Compound & Space group & Case & Functional & Formation energy from the elements [eV per atom] \\
\hline
BiSbSe2Te & R3m & sheet, 1 layer & PBEsol+D3(BJ) & -0.11 \\